DFT results

crystal; space group; system; functional; Bader charge on a single Ga atom at 4.8 Å from the defect centre [e]; mean Bader charge on 4 As atoms at 5.2 Å from the defect centre [e]; Bader charge on a single As atom at 5.9 Å from the defect centre [e]
zinc-blende gallium monoarsenide; F-43m; vacancy on the As sublattice next to a N dopant on an As site, q = +3; r2SCAN; 0.62; -0.67; -0.65